Simulation summary

Formula; Symmetry; System; Method; Enthalpy of formation [eV per atom]
SnF3; Pm-3m, no. 221; -; PBE; -2.3
Na2La2SnSe5; Cm; -; r2SCAN+rVV10; -1.7
U2BN; P21/m, no. 11; without spin polarization; r2SCAN; -0.7
Pd5PtCu2; P4/nmm; -; r2SCAN; -0.1
FeCoN2; I-42d, no. 122; -; r2SCAN; 0.0
ZnIrF7; P-1; -; r2SCAN; -1.9
FeGd2C2Br; Amm2, no. 38; -; r2SCAN+rVV10; -0.7
TlFeSe2O8; P-3, no. 147; -; r2SCAN; -1.0
MoVFeO7; Cc, no. 9; -; r2SCAN+U; -2.0
PdCs2Br6; P-3m1, no. 164; -; HSEsol; -1.1
RbMg2Mn2As3; P4mm; -; r2SCAN; -0.7
GeP; C2/m, no. 12; -; r2SCAN; 0.0